{"compound": "tetragonal Mg9InSn2", "space_group": "P4/mmm", "method": "SevenNet-0 (machine-learned potential)", "elastic stiffness c44 [GPa]": 5.22, "νH": 0.415, "speed of sound (longitudinal, polycrystalline) [km/s]": 3.723, "polycrystalline transverse sound velocity [km/s]": 1.416, "θD from the mean sound velocity [K]": 168.7}
{"compound": "tetragonal SrAgCuGe2", "space_group": "I-4m2", "method": "PET-OMAD-S (machine-learned potential)", "elastic stiffness c44 [GPa]": 42.64, "νH": 0.273, "speed of sound (longitudinal, polycrystalline) [km/s]": 4.208, "polycrystalline transverse sound velocity [km/s]": 2.351, "θD from the mean sound velocity [K]": 289.6}
{"compound": "tetragonal Fr2KSbH2F4", "space_group": "I4/mmm", "method": "PET-MAD-S 1.6 (machine-learned potential)", "elastic stiffness c44 [GPa]": 10.02, "νH": 0.249, "speed of sound (longitudinal, polycrystalline) [km/s]": 3.074, "polycrystalline transverse sound velocity [km/s]": 1.777, "θD from the mean sound velocity [K]": 209.4}
{"compound": "cubic TiRu2In", "space_group": "Fm-3m", "method": "DFT (PBEsol)", "elastic stiffness c44 [GPa]": 93.26, "Drude plasma energy ħω_p averaged over directions [eV]": 4.088, "ρ0λ averaged over transport directions [10⁻¹⁶ Ω m²]": 9.939, "νH": 0.338, "speed of sound (longitudinal, polycrystalline) [km/s]": 5.630, "polycrystalline transverse sound velocity [km/s]": 2.787}
{"compound": "TaAuCu", "space_group": "P-6m2", "method": "MACE-MPA-0 (machine-learned potential)", "elastic stiffness c44 [GPa]": 40.30, "νH": 0.370, "speed of sound (longitudinal, polycrystalline) [km/s]": 4.501, "polycrystalline transverse sound velocity [km/s]": 2.045, "θD from the mean sound velocity [K]": 274.4}
{"compound": "cubic YHfPtPd", "space_group": "F-43m", "method": "DFT (PBEsol)", "elastic stiffness c44 [GPa]": 14.71, "νH": 0.436, "speed of sound (longitudinal, polycrystalline) [km/s]": 3.675, "polycrystalline transverse sound velocity [km/s]": 1.241, "θD from the mean sound velocity [K]": 157.2}
{"compound": "InGaAl3N5", "space_group": "R3m", "method": "PET-MAD-S 1.6 (machine-learned potential)", "elastic stiffness c44 [GPa]": 82.57, "νH": 0.265, "empirically estimated Vickers hardness [GPa]": 15.33, "speed of sound (longitudinal, polycrystalline) [km/s]": 8.138, "polycrystalline transverse sound velocity [km/s]": 4.601, "θD from the mean sound velocity [K]": 672.6}
{"compound": "Zr3MoRh2", "space_group": "P4/mmm", "method": "PET-OMat-S (machine-learned potential)", "elastic stiffness c44 [GPa]": 36.24, "νH": 0.374, "speed of sound (longitudinal, polycrystalline) [km/s]": 4.886, "polycrystalline transverse sound velocity [km/s]": 2.193, "θD from the mean sound velocity [K]": 280.3}
{"compound": "rhombohedral calcium zirconium oxide (CaZrO3)", "space_group": "R3c", "method": "PET-OMAD-S (machine-learned potential)", "elastic stiffness c44 [GPa]": 73.96, "νH": 0.289, "speed of sound (longitudinal, polycrystalline) [km/s]": 7.277, "polycrystalline transverse sound velocity [km/s]": 3.961, "θD from the mean sound velocity [K]": 558.9}
{"compound": "α-boron", "system": "P = 7.5 GPa", "method": "PET-OMAD-S (machine-learned potential)", "elastic stiffness c44 [GPa]": 222.2, "νH": 0.118, "speed of sound (longitudinal, polycrystalline) [km/s]": 14.04, "polycrystalline transverse sound velocity [km/s]": 9.243, "θD from the mean sound velocity [K]": 1582, "expt.": "B (phase not stated) at ambient pressure: Poisson's ratio = 0.21 (fiber), longitudinal speed of sound = 13.9 km/s, transverse speed of sound = 9 km/s, Debye temperature = 1220 K (calorimetric, fit at T near theta/2)"}
{"compound": "rhombohedral Zr2GaN", "space_group": "R3m", "method": "MACE-MPA-0 (machine-learned potential)", "elastic stiffness c44 [GPa]": 82.99, "νH": 0.284, "speed of sound (longitudinal, polycrystalline) [km/s]": 5.971, "polycrystalline transverse sound velocity [km/s]": 3.281, "θD from the mean sound velocity [K]": 430.1}
{"compound": "VAgAl2", "space_group": "P4/mmm", "method": "PET-OMAD-S (machine-learned potential)", "elastic stiffness c44 [GPa]": 45.58, "νH": 0.354, "speed of sound (longitudinal, polycrystalline) [km/s]": 5.549, "polycrystalline transverse sound velocity [km/s]": 2.636, "θD from the mean sound velocity [K]": 358.4}